Computed values

HSE06 predicts that BaAu3In3 in Pmmn has a density of states within about 0.4 eV of the Fermi level of 0.338 states/eV per atom.

BEEF-vdW predicts that the point defect C(O) (next to 2 Cu) in orthorhombic Sr2CuO3 (distrontium cuprate) in Immm, #71 (16.7% C) has a density of states within about 0.4 eV of the Fermi level of 0.333 states/eV per atom.

HSE06 predicts that the point defect v(Mg)[0] in tetragonal MgSc2Sn2 in P4/mbm, #127 (30-atom cell) has a density of states within about 0.4 eV of the Fermi level of 0.439 states/eV per atom.

PBEsol+U predicts that cubic CdO (cadmium oxide) in Fm-3m, #225 has a density of states within about 0.4 eV of the Fermi level of 0.272 states/eV per atom and a highest zone-centre vibration of the computed cell of 380.7 cm⁻¹.

r²SCAN gives tetragonal LaIr2Ge in I4_1/amd, #141 a density of states within about 0.4 eV of the Fermi level of 0.379 states/eV per atom.

optB88-vdW predicts that Si substituting for Ga in NbCr4Ga in F-43m (1 in 4) has a density of states within about 0.4 eV of the Fermi level of 0.633 states/eV per atom.

HSEsol predicts that Li substituting for Pd in L12 PdCu3 in Pm-3m (1 in 8) has a density of states within about 0.4 eV of the Fermi level of 0.220 states/eV per atom.

HSE06 predicts that the point defect Pd(Si) in orthorhombic platinum silicide in Pnma, #62 (1 in 16) has a density of states within about 0.4 eV of the Fermi level of 0.175 states/eV per atom.

PBEsol predicts that the point defect v(Ga)[0] (site 1 of 2) in tetragonal MnRh4CuGa2 in P4/mmm, #123 (32-atom cell) (remark: not the ground state) has a density of states within about 0.4 eV of the Fermi level of 0.843 states/eV per atom, a spin polarisation near the Fermi level of 29.38 %, a net spin moment of the cell of 12.98 μB and a largest spin moment on one atom of 3.173 μB.

r²SCAN gives the point defect Ni(Ir) in tetragonal YIrAl4Si2 in P4/mmm, #123 (1 in 4) a density of states within about 0.4 eV of the Fermi level of 0.277 states/eV per atom.

r²SCAN+D3(BJ) gives a neutral Mg vacancy (14-fold site) in Mg3Pd4Al in I4/mmm (32-atom cell) a density of states within about 0.4 eV of the Fermi level of 0.352 states/eV per atom.

r²SCAN+rVV10 predicts that Mg4Ag2Cu in R-3m has a density of states within about 0.4 eV of the Fermi level of 0.307 states/eV per atom.